DFT results

Ni2CrV3(PO4)6 (P1)
functional: r²SCAN+U
average volume per atom: 11.7 Å³/atom

La10S19 (P4_2/n)
functional: DFT-r2SCAN
stiffness coefficient c16: -3.4 GPa

Y4Ga2O9 (Pbcn)
functional: DFT-r2SCAN
r2SCAN band gap without spin-orbit coupling: 4.22 eV

Mn5Co (P4/mmm)
functional: DFT-r2SCAN
net magnetic moment μ: 0.78 Bohr magnetons per atom